DFT results

We ran DFT (PBEsol) on MgZn5O6 in R3 and found that its directional harmonic mean hole mass ⟨1/m_h*⟩⁻¹ is 0.567 mₑ.

When Zr2PtNiGe2 in P-4m2 is calculated with r²SCAN+rVV10, the directional harmonic mean hole mass ⟨1/m_h*⟩⁻¹ is 0.456 mₑ.